DFT results

r2SCAN with HSE06 band edges predicts that the point defect Mn(Ga) in Lu5GaS9 (P-1) has a PL FWHM (300 K, electron capture, initial charge 0) of 0.42 eV. r2SCAN+rVV10 with HSE06 band edges gives S vacancy in BiSbS3 (Pnma) (site 4c at 0.32 0.25 0.21) (remark: further charges may be stable) a PL FWHM (300 K, electron capture, initial charge +1) of 0.41 eV.